cubic rocksalt (B1) Al$_{0.75}$Sc$_{0.25}$N with calcium and zirconium substituting 8.33% and 8.33% of the cations, respectively, zero pressure, one Al$_{28}$Sc$_{12}$Zr$_{4}$Ca$_{4}$N$_{48}$ SQS
functional: r²SCAN+rVV10
mean Bader charge of Al: 2.51 e
mean Bader charge of Sc: 1.89 e
mean Bader charge of Ca: 1.38 e
mean Bader charge of Zr: 2.35 e
mean Bader charge of N: -2.25 e

aluminum- and chlorine-doped tetragonal Hf$_{0.5}$Zr$_{0.5}$O$_{2}$ (space group P42/nmc) with Al on 6.25% of the cation sites and Cl on 3.12% of the anion sites, zero pressure, one Hf$_{15}$Zr$_{15}$Al$_{2}$O$_{62}$Cl$_{2}$ SQS
functional: r²SCAN+rVV10
mean Bader charge of Al: 2.57 e
mean Bader charge of Hf: 2.73 e
mean Bader charge of Zr: 2.69 e
mean Bader charge of O: -1.37 e
mean Bader charge of Cl: -0.76 e

antipolar orthorhombic (Pbca) Hf0.75Zr0.25O2 with Al on 12.5% of the cation sites and compensating vacancies on 3.12% of the O sites, stress-free, one quasi-random Hf21Zr7Al4O62 cell
functional: r²SCAN+rVV10
mean Bader charge of Al: 2.59 e
mean Bader charge of Hf: 2.72 e
mean Bader charge of Zr: 2.69 e
mean Bader charge of O: -1.39 e

antipolar orthorhombic (Pbca) ZrO2 with Al on 12.5% of the cation sites and compensating vacancies on 3.12% of the O sites, with the dopants clustered on neighbouring sites, supercell of Zr$_{28}$Al$_{4}$O$_{62}$, σ$_{ij}$ = 0 for all components
functional: r²SCAN+rVV10
mean Bader charge of Al: 2.59 e
mean Bader charge of Zr: 2.68 e
mean Bader charge of O: -1.38 e

HfO$_{2}$:(Al,W) in the polar Pca2₁ phase, on 6.25% and 3.12% of cation sites respectively, zero pressure, one Hf$_{29}$Al$_{2}$WO$_{64}$ SQS
functional: r²SCAN+rVV10
mean Bader charge of Al: 2.60 e
mean Bader charge of Hf: 2.73 e
mean Bader charge of W: 3.14 e
mean Bader charge of O: -1.37 e

(Li, Hf) co-doped layered hexagonal AlN with 2.08% Li and 4.17% Hf on the cation sites, layers held flat, zero pressure, one Al$_{45}$Hf$_{2}$LiN$_{48}$ SQS
functional: r²SCAN+rVV10
mean Bader charge of Al: 2.53 e
mean Bader charge of Hf: 2.35 e
mean Bader charge of Li: 0.87 e
mean Bader charge of N: -2.48 e

rock salt AlN with Be on 25% of the cation sites and Sn on 25% of the cation sites, stress-free, one quasi-random Al24Be12Sn12N48 cell
functional: r²SCAN+rVV10
mean Bader charge of Al: 2.53 e
mean Bader charge of Sn: 2.24 e
mean Bader charge of Be: 1.73 e
mean Bader charge of N: -2.26 e

zincblende AlN with 4.17% of the anion sites occupied by P, supercell of Al$_{48}$P$_{2}$N$_{46}$, σ$_{ij}$ = 0 for all components
functional: r²SCAN+rVV10
mean Bader charge of Al: 2.48 e
mean Bader charge of N: -2.49 e
mean Bader charge of P: -2.35 e

wurtzite AlN with Sr on 25% of the cation sites and Sn on 25% of the cation sites, stress-free, one quasi-random Al24Sr12Sn12N48 cell
functional: r²SCAN+rVV10
mean Bader charge of Al: 2.48 e
mean Bader charge of Sr: 1.44 e
mean Bader charge of Sn: 1.94 e
mean Bader charge of N: -2.08 e

tetragonal P42/nmc ZrO$_{2}$ with Al and W substituting 6.25% and 3.12% of the cations, respectively, zero pressure, one Zr$_{29}$Al$_{2}$WO$_{64}$ SQS
functional: r²SCAN+rVV10
remark: the tetragonal cell is distorted, and is tetragonal only on average
mean Bader charge of Al: 2.58 e